Task: estimate the r²SCAN result for an O atom (bonded to 3 In; to 4 In without the defect; 2.26 Å from the defect) at an O vacancy (charge +2; the missing O was bonded to 2 In, 1 Ga and 1 Zn; nearest metals In at 2.0 Å, Zn at 2.3 Å, Ga at 2.3 Å, In at 2.7 Å and In at 3.4 Å) in In-Ga-Zn oxide (amorphous, 4:2:3 metal atomic ratio) (remark: such values missed their lab check; a learned potential made the glass; the structure isn't a minimum in HSE06).
Answer: ¹⁷O quadrupolar coupling constant C_Q 4.56 MHz and η (EFG) 0.32

Q: What does rev-vdW-DF2 give for RhAl (111) (Pm3̄m) (outer planes as cut: Rh/Al/Rh/Al at depths of 0.0/0.9/1.7/2.6 Å) (remark: not checked against measurements)?
A: The work function is 4.91 eV.

Q: What does HSE06 on r2SCAN+rVV10 geometries give for orthorhombic Pca2₁ ZrO₂ ((111) film, +3% epitaxial strain) (remark: not checked against measurements)?
A: The calculated E_g is 5.50 eV.

Task: estimate the transition-state theory on HSE06-D3(BJ)//r2SCAN+rVV10 result for bis(cyclopentadienyl)ruthenium adsorbed on a full inhibitor layer of bis(dimethylamino)dimethylsilane (bound by SiMe2(NMe2)2 + H* → SiC4H12N* + C2H7N; 2.1 per nm²), less one molecule per cell, on a-SiO₂ with a surface OH coverage of 4.1 per nm² (1.45 nm² slab cell, gas phase at 10 Pa) (remark: not checked against measurements; one patch of a glass that a learned potential made; the reference layer relaxed to a lower form; the slab has a lower form; with estimated vibrations).
Answer: log10 of the equilibrium fractional coverage by the intact molecule at 250 °C, ignoring reactions -5.5

Q: What does B2GP-PLYP-D3(BJ)//ωB97X-D3(BJ) give for the gas-phase dissociative ionization e⁻ + Sn(O)Me2 → Sn(O)Me + CH3⁺ + 2 e⁻ (remark: not checked against measurements)?
A: The E_th (thermochemical, 0 K) is 12.27 eV.

Q: What does transition-state theory on HSE06-D3(BJ)//r2SCAN+rVV10 give for the reaction SiHCl3(g) → SiCl3* + H* (dissociative adsorption; SiCl3 goes to the Ge atom and H to the Si atom) at the two atoms of one dimer (bare Si and bare Ge) on adsorbate-free Si(001)-(2×1) (A = 2.36 nm² per surface cell) (remark: r2SCAN+rVV10 missed its lab check on barriers)?
A: The log10 of the gas-surface reaction rate in s⁻¹ per free site at a reactant gas pressure of 1 Torr and 400 °C is 1.7, the log10 of the gas-surface reaction rate in s⁻¹ per free site at a reactant gas pressure of 1 Torr and 600 °C is 1.7, the log10 of the gas-surface reaction rate in s⁻¹ per free site at a reactant gas pressure of 1 Torr and 800 °C is 1.7, the log10 of the gas-surface reaction rate in s⁻¹ per free site at a reactant gas pressure of 1 Torr and 1000 °C is 1.7, the log10 of the surface reaction rate constant in s⁻¹, starting from the adsorbed state, at 400 °C is 8.6 and the log10 of the surface reaction rate constant in s⁻¹, starting from the adsorbed state, at 600 °C is 9.3.

Task: estimate the HSE result for an interstitial H2O (molecular or as 2 OH) in a-In-Ga-Zn-O with In:Ga:Zn = 2:1:1 (at a site beside a void where it rests at charge 0 as a whole molecule, with O bonded to Zn at 2.11 Å) (remark: a learned potential made the glass; not checked against measurements, and a related check on crystals missed; one site in one model).
Answer: energy difference ΔE (two hydroxyls minus intact molecule) 0.01 eV

Task: estimate the r2SCAN+rVV10 result for wurtzite Al0.75Sc0.25N with La on 16.7% of the cation sites ((0001) film at -3% biaxial strain, one quasi-random Al28Sc12La8N48 cell).
Answer: mean in-plane Born effective charge of Al (plane normal to c) 2.65 e, mean Z*_∥(Al), parallel to c 2.75 e, mean in-plane Born effective charge of La (plane normal to c) 3.90 e, mean Z*_∥(La), parallel to c 4.01 e, mean in-plane Born effective charge of Sc (plane normal to c) 3.16 e and mean Z*_∥(Sc), parallel to c 3.25 e

Q: What does detailed balance with unit sticking on r2SCAN+rVV10//rev-vdW-DF2 give for the CH₃NCH₂/Mo(321) adsorption system (remark: the same calculation in rev-vdW-DF2 missed its lab check on binding energies)?
A: The log10(k_des/s⁻¹) at 200 °C is -13.4, the log10(k_des/s⁻¹) at 300 °C is -8.1 and the log10(k_des/s⁻¹) at 400 °C is -4.3.

Task: estimate the r2SCAN-D4//PBE0-D3(BJ) result for the gas-phase reaction InCl2(NHtBu) → InCl2(NH2) + Me2C=CH2 (remark: not checked against measurements).
Answer: reaction enthalpy at 298 K 65.7 kJ/mol

Task: estimate the r²SCAN result for Au migration by the vacancy mechanism in RuAl (Pm-3m) (on Ru's site, paired with a vacancy of Ru) (remark: this method missed its lab check; an upper bound).
Answer: activation energy of diffusion at a fixed vacancy concentration 2.17 eV

Q: What does ωB97M(2)//PBE0-D3(BJ) give for the gas-phase reaction ReCl2 → ReCl + Cl (remark: a ground state's spin is unsure)?
A: The BDE at 298 K is 455.5 kJ/mol.

Task: estimate the ωB97X-D3(BJ) result for the gas-phase reaction Mo(MeCp)(CO)(NO) + Si(NH2)4 → MoH(NHSi(NH2)3)(MeCp)(CO)(NO) (second reactant: a molecular model of an amino group; surface modeled: silicon nitride).
Answer: entropy of the singlet transition state relative to the separated reactants at 298 K and 1 bar -171.4 J/(mol K) and vibrational zero-point component of Δ‡H on the singlet PES referenced to the separated reactants -10.1 kJ/mol

Task: estimate the r2SCAN+rVV10//rev-vdW-DF2 result for AlHCl₂* dissociation to AlCl₂* + H* on the IrAl(110) surface exposing both Al and Ir (remark: the same calculation in rev-vdW-DF2 missed its lab check; a bond is so stretched that an adsorbate may be little more than its pieces).
Answer: E_TS − E_IS, with the adsorbed reactant as initial state 0.21 eV

Task: estimate the RPA+rSE@PBEsol//r2SCAN+rVV10 result for acetylacetone (enol) adsorbed on Si(100)-(2×1), with one H on each dimer atom (adsorbed as the whole molecule, 0.85 per square nanometre) (remark: not checked against measurements; at best metastable, as a reacted form is lower in r2SCAN+rVV10).
Answer: adsorption energy (negative if bound) -0.45 eV

Task: estimate the r2SCAN ΔSCF on HSE06 geometries result for an O atom (bonded to 2 Si at 1.59 to 1.60 Å with an angle of 147°; 6.4 Å into the amorphous SiO2 from the interface) in a stack of a-La₂O₃ on a-SiO₂ (remark: atoms' shifts narrowly missed their lab check; one small model of the interface; includes this model's interface dipole).
Answer: E_B − ⟨E_B⟩ for O 1s (average taken inside the amorphous La₂O₃) 3.85 eV